Simulation summary

We ran r2SCAN+U+rVV10 on NiSc2SbO6 (R3) and found that its formation energy is -2.67 eV atom⁻¹.

When Pd13Te2 (P-1) is calculated with DFT-r2SCAN, the formation energy is -0.15 eV atom⁻¹.

When Cu6Sn (R-3m) is calculated with DFT-r2SCAN, the formation energy is 0.12 eV atom⁻¹.

We ran DFT-r2SCAN on NiZrWN4 (P4_122) and found that its formation energy is -0.73 eV atom⁻¹.

When BaGa2MoS6 (P1) is calculated with DFT-r2SCAN, the formation energy is -1.21 eV atom⁻¹.

When claudetite I (As2O3) is calculated with HSE06+D3, the formation energy is -1.19 eV atom⁻¹. In experiments on As2O3 (P21/c), the formation enthalpy is -654.8 kJ/mol (claudetite (monoclinic)).

We ran r2SCAN+U on BaCoPtO4 (P1) and found that its formation energy is -1.59 eV atom⁻¹.

We ran DFT-r2SCAN on PtAlNbO6 (P2/m) and found that its formation energy is -2.25 eV atom⁻¹.

When Ga2SiS5 (P21) is calculated with r2SCAN+rVV10, the formation energy is -0.77 eV atom⁻¹.

When CaAuAlO4 (P2_12_12_1) is calculated with DFT-r2SCAN, the formation energy is -2.18 eV atom⁻¹.

We ran r2SCAN+rVV10 on SnWO3 (P4/nmm) and found that its formation energy is -1.66 eV atom⁻¹.

We ran DFT-r2SCAN on Al2SnSi2 (P-3m1) and found that its formation energy is 0.19 eV atom⁻¹.

When MnFe2F8 (Fmmm) is calculated with r2SCAN+U, the formation energy is -2.70 eV atom⁻¹.

When NbGa3B2 (P-1) (without spin polarization) is calculated with DFT-r2SCAN, the formation energy is -0.34 eV atom⁻¹.

We ran DFT-r2SCAN on Zn3MnFe8S16 (P-42_1c) and found that its formation energy is -0.63 eV atom⁻¹.

When Bi2SO5 (C2) is calculated with r2SCAN+rVV10, the formation energy is -1.46 eV atom⁻¹.

We ran r2SCAN+rVV10 on Bi2RuO6 (Cm) and found that its formation energy is -1.23 eV atom⁻¹.

When Ru2InSb5 (Pnma) is calculated with r2SCAN+rVV10, the formation energy is -0.09 eV atom⁻¹.

When PtAu2O5 (Imma) is calculated with DFT-r2SCAN, the formation energy is -0.22 eV atom⁻¹.

We ran r2SCAN+rVV10 on Ge3Te2Se (P-3m1) and found that its formation energy is -0.06 eV atom⁻¹.

We ran r2SCAN+U on CoThCl6 (P2_1/c) and found that its formation energy is -1.96 eV atom⁻¹.

When Ru4Si3 (Pnma) is calculated with DFT-r2SCAN, the formation energy is -0.56 eV atom⁻¹.

When GaCrVO4 (Imma) is calculated with r2SCAN+U, the formation energy is -2.28 eV atom⁻¹.

We ran r2SCAN+rVV10 on HgBe3O4 (Cm) and found that its formation energy is -2.33 eV atom⁻¹.